| formula | system | method | remark | majority-spin energy shift due to doping of the lowest-lying state of the split conduction band bottom [eV] | spectral weight of the lowest sublevel of the split conduction band edge (majority spin) [%] | energy change from undoped to doped crystal for the second-lowest majority-spin sublevel of the conduction band minimum [eV] | SW of the second-lowest conduction-band-edge sublevel, majority spin [%] |
|---|---|---|---|---|---|---|---|
| Ta-doped β-Ga₂O₃ (C2/m, 2.5% of Ga sites substituted, 9.5×10²⁰ cm⁻³) | ordered array of neutral impurities, 6 nearest-neighbor O, pure host's r2SCAN lattice, local symmetry C_s, spin-orbit coupling neglected | LAK on r2SCAN geometries | not checked against measurements | -0.078 | 59 | 0.151 | 40 |